Mg4Sn3 in Immm, at 2 GPa; r2SCAN; volume 22.4 Å³ per atom
Ca$_4$SeTe$_3$ in Cmmm, No. 65; PBEsol; elastic Debye temperature 266.6 K
CuSnSb$_2$ in I$\bar{4}$2d, No. 122, biaxial ε$_∥$ = -0.75%, (001) plane; r2SCAN; density of states within about 0.2 eV of the Fermi level 0.510 states/eV per atom; energy relative to the unstrained cell 0.421 meV/atom; mean in-plane stress, positive in tension -0.287 GPa
ruthenium(III) iodide in P6$_3$/mcm, No. 193, +4.5% [0001]/[1$\bar{1}$00] shear strain; vdW-DF3-opt2; density of states within about 0.2 eV of the Fermi level 0.977 states/eV per atom